First-principles data

tetragonal ordered Zr₀.₅Ti₀.₅Al [P4/mmm, no. 123]
functional: DFT-r2SCAN
mean Bader basin volume (Zr): 17.1 Å³
mean Bader basin volume (Ti): 13.4 Å³
mean Bader basin volume (Al): 20.1 Å³

Na3AuTe2 [R-3c]
functional: r2SCAN+rVV10
calculated band gap: 2.4 eV